Calculated properties

We ran r2SCAN on a random alloy of Cu2ZnSn0.25Ge0.75S4 (space group Pmn21) and found that its ΔHf is -0.6 eV/atom.
When Hg₂ZnF₈ (space group P1̄) is calculated with r²SCAN+rVV10, the ΔHf is -1.6 eV/atom.
We ran r²SCAN+U on a disordered solid solution of NiMo₀.₆₂₅W₀.₃₇₅O₄ (space group P2/c) and found that its ΔHf is -1.8 eV/atom.
When a disordered solid solution of Zn₀.₃₆₉Mg₀.₆₃₁O (space group Fm3̄m) is calculated with r2SCAN, the ΔHf is -2.4 eV/atom.
When a disordered solid solution of LuTa₀.₉Nb₀.₁O₄ (space group C2/c) is calculated with r2SCAN, the ΔHf is -3.5 eV/atom.
When FePdTeO₆ (space group P4₂nm) is calculated with r2SCAN, the ΔHf is -1.0 eV/atom.
We ran r2SCAN on Ho₂ReC₂ (space group Pnma) and found that its ΔHf is -0.6 eV/atom.
When LiNb₃O₈ (space group P2₁/c) is calculated with r2SCAN, the ΔHf is -2.9 eV/atom.
When a disordered solid solution of Zr₀.₆₄₁Ti₀.₃₅₉S₂ (space group P3̄m1) is calculated with r²SCAN+rVV10, the ΔHf is -1.7 eV/atom.
When Pb₂CdO₂IBr (space group Cm) is calculated with r²SCAN+rVV10, the ΔHf is -1.2 eV/atom.
When BaGa2Br6 (space group R3) is calculated with r²SCAN+rVV10, the ΔHf is -1.4 eV/atom.
We ran r2SCAN on NbNiP (space group Pnma) and found that its ΔHf is -0.9 eV/atom.
We ran r2SCAN on a random alloy of Mn0.75Co0.25B (space group Pnma) and found that its ΔHf is -0.4 eV/atom.
We ran r²SCAN+rVV10 on Ba₃Sn₂P₄ (space group P2₁/c) and found that its ΔHf is -1.0 eV/atom.
We ran r2SCAN on a random alloy of Cu2ZnSn0.625Ge0.375S4 (space group Pmn21) and found that its ΔHf is -0.6 eV/atom.
When a random alloy of Al3.75Co0.25C3 (space group R-3m) is calculated with r2SCAN, the ΔHf is -0.1 eV/atom.
When KHfS2F (space group P21/m) is calculated with r2SCAN, the ΔHf is -2.4 eV/atom.
We ran r2SCAN on a disordered solid solution of Gd₁.₅Sc₀.₅O₃ (space group Ia3̄) and found that its ΔHf is -3.7 eV/atom.
When MgP₂O₆ (space group C2/c) is calculated with r2SCAN, the ΔHf is -2.6 eV/atom.
We ran r2SCAN on Sr₃Gd₄O₉ (space group R3) and found that its ΔHf is -3.4 eV/atom.
We ran r2SCAN on a disordered solid solution of Tm₀.₅Ca₀.₅Ni₂Ge₂ (space group I4/mmm) and found that its ΔHf is -0.6 eV/atom.
We ran r²SCAN+rVV10 on a random alloy of Bi1.429Sb2.571GeTe7 (space group P-3m1) and found that its ΔHf is -0.2 eV/atom.
When a disordered solid solution of ZnSi₀.₁₂₅Sn₀.₈₇₅P₂ (space group I4̄2d) is calculated with r2SCAN, the ΔHf is -0.3 eV/atom.
When NiPtBi₄ (space group P2/m) is calculated with r²SCAN+rVV10, the ΔHf is -0.1 eV/atom.
We ran r²SCAN+U+rVV10 on SnV₂Br₆ (space group C2/m) and found that its ΔHf is -1.0 eV/atom.
We ran r2SCAN on a disordered solid solution of Ca₁.₈Sr₀.₂CuO₃ (space group Immm) and found that its ΔHf is -2.4 eV/atom.
When a random alloy of MgTi0.5Cr1.5O4 (space group C2/m) is calculated with r²SCAN+U, the ΔHf is -2.7 eV/atom.
We ran r2SCAN on CaSi₂B₂O₈ (space group Pnma) and found that its ΔHf is -3.0 eV/atom.
We ran r²SCAN+rVV10 on a disordered solid solution of Sc₂Te₀.₃₁₂Se₂.₆₈₈ (space group Fddd) and found that its ΔHf is -1.9 eV/atom.
We ran r²SCAN+rVV10 on a disordered solid solution of Al₀.₇₅₆In₀.₂₄₄As (space group F4̄3m) and found that its ΔHf is -0.5 eV/atom.
We ran r²SCAN+rVV10 on Si₂Se (space group Cmcm) and found that its ΔHf is -0.2 eV/atom.
We ran r²SCAN+rVV10 on Bi2In4S9 (space group P21/m) and found that its ΔHf is -0.7 eV/atom.